First-principles data

formula, case, theory, remark, result
a-InGaZnO4 at a low density of 5.24 g/cm³, "Zn atom (bonded to 4 O at 1.96 to 2.02 Å), defect-free quenched configuration #4", r2SCAN with semicore states, "such values missed their lab check; a learned potential made the glass; the sign means little, as η is near 1", ⁶⁷Zn quadrupolar coupling constant C_Q 15.1 MHz
amorphous In-Ga-Zn oxide (In:Ga:Zn = 1:1:2), "Zn atom (bonded to 3 O and 1 H; to 5 O without the defect; 1.67 Å from the defect) at an O vacancy holding one H (charge +1; as H on metal; the missing O was bonded to 1 Ga and 2 Zn; nearest metals Zn at 1.7 Å, Zn at 1.8 Å, Ga at 2.6 Å, Zn at 3.1 Å and Ga at 3.2 Å)", LAK on r2SCAN geometries, such values missed their lab check; a learned potential made the glass, ⁶⁷Zn quadrupolar coupling constant C_Q 15.6 MHz
amorphous In-Ga-Zn oxide (In:Ga:Zn = 2:2:1), "Zn atom (bonded to 4 O; 3.67 Å from the defect) at interstitial H (charge -1; as H on metal; nearest metals Zn at 1.6 Å, In at 2.3 Å, In at 2.6 Å, Ga at 3.4 Å and In at 3.6 Å)", HSE06 on r2SCAN geometries, such values missed their lab check; a learned potential made the glass; usually not the lowest form at this charge, ⁶⁷Zn quadrupolar coupling constant C_Q 31.1 MHz
amorphous In-Zn-O with In:Zn = 1:2, "Zn atom (bonded to 4 O; 3.94 Å from the defect) (the higher in coupling of 2 such) at an O vacancy holding two H (charge +2; as one H on metal and a hydroxyl; the missing O was bonded to 2 In and 2 Zn; nearest metals Zn at 2.0 Å, In at 2.1 Å, In at 2.6 Å, Zn at 3.0 Å and Zn at 3.0 Å)", r²SCAN, such values missed their lab check; a learned potential made the glass, ⁶⁷Zn quadrupolar coupling constant C_Q 34.7 MHz; ηQ 0.35
amorphous In-Zn-O with In:Zn = 1:3, "Zn atom (bonded to 4 O at 1.88 to 2.10 Å), defect-free quenched configuration #3", LAK on r2SCAN geometries, such values missed their lab check; a learned potential made the glass, ⁶⁷Zn quadrupolar coupling constant C_Q -25.3 MHz
amorphous In-Ga-Zn oxide (In:Ga:Zn = 1:1:4), "Zn atom (bonded to 4 O at 1.92 to 2.03 Å), defect-free, quenched sample 4", r²SCAN, such values missed their lab check; a learned potential made the glass, ⁶⁷Zn quadrupolar coupling constant C_Q 21.0 MHz; ηQ 0.65
"amorphous mixed oxide of indium, gallium and zinc in the atomic proportions 1:3:2", "Zn atom (bonded to 4 O; 3.80 Å from the defect) at an O vacancy (charge +2; the missing O was bonded to 1 In, 1 Ga and 1 Zn; nearest metals Zn at 2.4 Å, In at 2.5 Å, Ga at 2.8 Å, Zn at 3.1 Å and Zn at 3.3 Å)", LAK on r2SCAN geometries, such values missed their lab check; a learned potential made the glass, ⁶⁷Zn quadrupolar coupling constant C_Q -17.1 MHz
"amorphous mixed oxide of indium, gallium and zinc in the atomic proportions 2:1:3", "Zn atom (bonded to 5 O; to 4 O without the defect; 3.70 Å from the defect) at an O vacancy (charge 0; the missing O was bonded to 1 In and 2 Zn; nearest metals In at 1.2 Å, Zn at 2.3 Å, Zn at 2.4 Å, In at 3.0 Å and Zn at 3.1 Å)", HSE06 on r2SCAN geometries, "such values missed their lab check; a learned potential made the glass; includes a lasting rearrangement of the glass; the sign means little, as η is near 1", ⁶⁷Zn quadrupolar coupling constant C_Q -26.6 MHz
amorphous Ga-Zn-O with Ga:Zn = 1:5, "Zn atom (bonded to 4 O at 1.89 to 2.10 Å) (the higher in coupling of 2 such), defect-free quenched configuration #2", HSE06 on r2SCAN geometries, such values missed their lab check; a learned potential made the glass, ⁶⁷Zn quadrupolar coupling constant C_Q 27.0 MHz
"amorphous mixed oxide of indium, gallium and zinc in the atomic proportions 1:3:6", "Zn atom (bonded to 4 O; 3.66 Å from the defect) at interstitial H (charge +1; as a hydroxyl; nearest metals Zn at 2.4 Å, Zn at 2.5 Å, Zn at 2.7 Å, Ga at 2.9 Å and In at 2.9 Å)", LAK on r2SCAN geometries, such values missed their lab check; a learned potential made the glass, ⁶⁷Zn quadrupolar coupling constant C_Q 38.8 MHz
amorphous In-Zn oxide (In:Zn = 1:1), "Zn atom (bonded to 4 O and 1 H; to 4 O without the defect; 2.01 Å from the defect) at interstitial H (charge -1; as H on metal; nearest metals Zn at 1.8 Å, In at 1.9 Å, Zn at 2.0 Å, Zn at 3.0 Å and In at 3.1 Å)", HSE06 on r2SCAN geometries, such values missed their lab check; a learned potential made the glass; it may ionize in a larger cell; usually not the lowest form at this charge, ⁶⁷Zn quadrupolar coupling constant C_Q -7.6 MHz
"amorphous mixed oxide of indium, gallium and zinc in the atomic proportions 1:2:1", "Zn atom (bonded to 4 O at 1.90 to 2.18 Å), defect-free quenched configuration #1", HSE06 on r2SCAN geometries, "such values missed their lab check; a learned potential made the glass; the sign means little, as η is near 1", ⁶⁷Zn quadrupolar coupling constant C_Q -29.5 MHz
"amorphous mixed oxide of indium, gallium and zinc in the atomic proportions 5:1:6", "Zn atom (with a share of the trapped electrons; neighbours O at 1.97, 2.01 and 2.03 Å; nearest metal In at 2.56 Å; 4.76 Å from the defect) at interstitial H (charge -1; as a hydroxyl; nearest metals In at 2.2 Å, Zn at 2.4 Å, Zn at 2.5 Å, In at 2.5 Å and In at 2.9 Å)", r²SCAN, "such values missed their lab check; a learned potential made the glass; metals trap two of the electrons, and in HSE06 such forms are almost never as stable as charge +1; includes a lasting rearrangement of the glass", ⁶⁷Zn quadrupolar coupling constant C_Q 16.2 MHz; ηQ 0.67
"amorphous mixed oxide of indium, gallium and zinc in the atomic proportions 10:1:1", "Zn atom (bonded to 5 O at 1.99 to 2.18 Å), defect-free quenched configuration #4", HSE06 on r2SCAN geometries, "such values missed their lab check; a learned potential made the glass; the sign means little, as η is near 1", ⁶⁷Zn quadrupolar coupling constant C_Q -19.6 MHz
"amorphous mixed oxide of indium, gallium and zinc in the atomic proportions 4:1:1", "Zn atom (bonded to 4 O at 1.94 to 2.03 Å), defect-free quenched configuration #3", r²SCAN, such values missed their lab check; a learned potential made the glass, ⁶⁷Zn quadrupolar coupling constant C_Q 22.7 MHz; ηQ 0.46